* Al4 Ga2 P3 Sb3 in Pm, monoclinic: TM computed largest eigenvalue gap in the neighborhood of the Fermi level 0.305 eV, computed energy gap between occupied and unoccupied states 0.305 eV
* O3 Sr1 V1 in P2$_1$/m, monoclinic, Nb$_\text{V}$ center, 1 out of 6: r2SCAN+D3(BJ) (remark: doubtful: it includes the strain energy of another functional's geometry) energy of substitution 0.36 eV